r2SCAN+rVV10 run on Sr2ZnO2Br2 in I4/mmm, #139 (remark: or more) finished: m_h* along the heaviest direction = 50 m_e
r2SCAN+rVV10 run on Cd2SeCl2 in P3m1, #156 (remark: or more) finished: m_h* along the heaviest direction = 50 m_e
DFT (r2SCAN) run on Cu6SnWS8 in F-43m finished: m_h* along the heaviest direction = 1.13 m_e, energy separation to the next band at the valence band maximum = 0.00 eV, smallest vertical gap to the next band up among states near the conduction band edge = 0.59 eV, closest approach in energy of the top valence band to the next lower band around the VBM = 0.00 eV, averaged effective mass of the heavier carrier type (electron or hole) = 1.13 m_e
r2SCAN+rVV10 run on ordered Hg0.25Zn0.75Se in Pmm2, #25 finished: m_h* along the heaviest direction = 7.87 m_e, energy separation to the next band at the valence band maximum = 0.08 eV, smallest vertical gap to the next band up among states near the conduction band edge = 1.90 eV, closest approach in energy of the top valence band to the next lower band around the VBM = 0.01 eV, abs(E_c↑ − E_c↓) = 0.00 eV, magnitude of the exchange splitting of the valence band edge = 0.00 eV
DFT (r2SCAN) run on Hg2P2Se6 in P-1, #2 finished: m_h* along the heaviest direction = 3.43 m_e, energy separation to the next band at the valence band maximum = 0.20 eV, smallest vertical gap to the next band up among states near the conduction band edge = 0.35 eV, closest approach in energy of the top valence band to the next lower band around the VBM = 0.13 eV, minimum in-plane hole effective mass (r2SCAN) = 0.31 m_e, ratio of maximum to minimum in-plane hole effective mass calculated with r2SCAN = 7.2
a calculation of effective masses (r2SCAN on HSE06's structure, without spin-orbit coupling) run on AgLu2CuSe4 in P3m1 finished: m_h* along the heaviest direction = 1.564 m_e, energy separation to the next band at the valence band maximum = 0.00 eV
r2SCAN+rVV10 run on Sr4Bi2O in I4/mmm finished: m_h* along the heaviest direction = 1.33 m_e, energy separation to the next band at the valence band maximum = 0.00 eV, smallest vertical gap to the next band up among states near the conduction band edge = 0.31 eV, closest approach in energy of the top valence band to the next lower band around the VBM = 0.00 eV, averaged effective mass of the heavier carrier type (electron or hole) = 0.41 m_e
DFT (r2SCAN) run on RbBiF4 in P4/mmm, #123 finished: m_h* along the heaviest direction = 12.46 m_e, energy separation to the next band at the valence band maximum = 1.05 eV, smallest vertical gap to the next band up among states near the conduction band edge = 3.37 eV, closest approach in energy of the top valence band to the next lower band around the VBM = 0.97 eV, averaged effective mass of the heavier carrier type (electron or hole) = 4.84 m_e, average effective mass m* of the heavier charge carrier relative to that of the lighter one = 8.98
DFT (r2SCAN) run on CuGa5Se8 in P-42m, #111 finished: m_h* along the heaviest direction = 15.63 m_e, energy separation to the next band at the valence band maximum = 0.00 eV, smallest vertical gap to the next band up among states near the conduction band edge = 0.60 eV, closest approach in energy of the top valence band to the next lower band around the VBM = 0.00 eV, abs(E_c↑ − E_c↓) = 0.00 eV, magnitude of the exchange splitting of the valence band edge = 0.00 eV
r2SCAN+rVV10 run on NaBiS2 in I41/amd, #141 finished: m_h* along the heaviest direction = 1.73 m_e, energy separation to the next band at the valence band maximum = 0.59 eV, smallest vertical gap to the next band up among states near the conduction band edge = 0.00 eV, closest approach in energy of the top valence band to the next lower band around the VBM = 0.26 eV, maximum electron or hole effective mass over all directions = 2.14 m_e
DFT (r2SCAN) run on BaMnSbF in P4/nmm, #129 (remark: or more) finished: m_h* along the heaviest direction = 50 m_e
DFT (r2SCAN) run on Rb2RhInH6 in Fm-3m, #225 finished: m_h* along the heaviest direction = 0.15 m_e, energy separation to the next band at the valence band maximum = 1.37 eV, smallest vertical gap to the next band up among states near the conduction band edge = 0.00 eV, closest approach in energy of the top valence band to the next lower band around the VBM = 1.26 eV, complexity factor N_v*K* for electrons = 60.0
a calculation of effective masses (r2SCAN on HSE06's structure, without spin-orbit coupling) run on AgAlO2 in I-42d, #122 (remark: or more) finished: m_h* along the heaviest direction = 50 m_e
r2SCAN+rVV10 run on PbBi2OS3 in P4/nmm, #129 finished: m_h* along the heaviest direction = 34.08 m_e, energy separation to the next band at the valence band maximum = 0.20 eV, smallest vertical gap to the next band up among states near the conduction band edge = 0.00 eV, closest approach in energy of the top valence band to the next lower band around the VBM = 0.00 eV, averaged effective mass of the heavier carrier type (electron or hole) = 0.38 m_e
DFT (r2SCAN) run on ordered Sn0.5Si0.5N in Cmce, #64 (remark: or more) finished: m_h* along the heaviest direction = 50 m_e
r2SCAN+rVV10 run on Sn2P2Se6 in R-3, #148 finished: m_h* along the heaviest direction = 1.04 m_e, energy separation to the next band at the valence band maximum = 0.59 eV, smallest vertical gap to the next band up among states near the conduction band edge = 0.99 eV, closest approach in energy of the top valence band to the next lower band around the VBM = 0.33 eV, abs(E_c↑ − E_c↓) = 0.00 eV, magnitude of the exchange splitting of the valence band edge = 0.00 eV
DFT (r2SCAN) run on Li8SnO6 in R-3, #148 finished: m_h* along the heaviest direction = 5.99 m_e, energy separation to the next band at the valence band maximum = 0.22 eV, smallest vertical gap to the next band up among states near the conduction band edge = 3.50 eV, closest approach in energy of the top valence band to the next lower band around the VBM = 0.00 eV
DFT (r2SCAN) run on KZn4P3 in R-3m finished: m_h* along the heaviest direction = 3.00 m_e, energy separation to the next band at the valence band maximum = 0.00 eV, smallest vertical gap to the next band up among states near the conduction band edge = 0.78 eV, closest approach in energy of the top valence band to the next lower band around the VBM = 0.00 eV, averaged effective mass of the heavier carrier type (electron or hole) = 0.51 m_e
DFT (r2SCAN) run on YH2Se2Br in P21/m, #11 finished: m_h* along the heaviest direction = 17.47 m_e, energy separation to the next band at the valence band maximum = 0.59 eV, smallest vertical gap to the next band up among states near the conduction band edge = 0.62 eV, closest approach in energy of the top valence band to the next lower band around the VBM = 0.48 eV, r2SCAN electron effective mass along the lightest in-plane direction = 0.43 m_e, r²SCAN intralayer electron mass anisotropy ratio (heaviest/lightest direction) = 2.8
r2SCAN+rVV10 run on InGa2Se3 in Cm, #8 finished: m_h* along the heaviest direction = 1.68 m_e, energy separation to the next band at the valence band maximum = 1.26 eV, smallest vertical gap to the next band up among states near the conduction band edge = 0.74 eV, closest approach in energy of the top valence band to the next lower band around the VBM = 1.16 eV, abs(E_c↑ − E_c↓) = 0.00 eV, magnitude of the exchange splitting of the valence band edge = 0.00 eV
r2SCAN+rVV10 run on AgI in F-43m finished: m_h* along the heaviest direction = 0.81 m_e, energy separation to the next band at the valence band maximum = 0.00 eV, smallest vertical gap to the next band up among states near the conduction band edge = 4.35 eV, closest approach in energy of the top valence band to the next lower band around the VBM = 0.00 eV
r2SCAN+rVV10 run on CaIn2Te4 in I-42m, #121 finished: m_h* along the heaviest direction = 3.76 m_e, energy separation to the next band at the valence band maximum = 0.54 eV, smallest vertical gap to the next band up among states near the conduction band edge = 1.11 eV, closest approach in energy of the top valence band to the next lower band around the VBM = 0.00 eV
DFT (r2SCAN) run on BiCl3 in Cmcm, #63 finished: m_h* along the heaviest direction = 2.90 m_e, energy separation to the next band at the valence band maximum = 0.07 eV, smallest vertical gap to the next band up among states near the conduction band edge = 0.91 eV, closest approach in energy of the top valence band to the next lower band around the VBM = 0.00 eV, limited conduction-band density-of-states mass m_d from r²SCAN = 0.66 m_e
r2SCAN+rVV10 run on ordered GaPSe0.75S3.25 in P1, #1 finished: m_h* along the heaviest direction = 10.47 m_e, energy separation to the next band at the valence band maximum = 0.43 eV, smallest vertical gap to the next band up among states near the conduction band edge = 0.23 eV, closest approach in energy of the top valence band to the next lower band around the VBM = 0.22 eV, averaged effective mass of the heavier carrier type (electron or hole) = 1.80 m_e, average effective mass m* of the heavier charge carrier relative to that of the lighter one = 1.73